First-principles data

Formula; Symmetry; System; Functional; Unit cell dimension a [Å]; b lattice parameter [Å]; c [Å]; ρ [g/cm3]; Mean nearest-neighbour distance [Å]; Shortest center-to-vertex distance in the In coordination polyhedron [Å]
In8P3As2Sb3; Pm; -3% biaxial strain in the (100) plane; DFT (PBEsol); 7.668; 8.457; 7.342; 5.614; 2.577; 2.505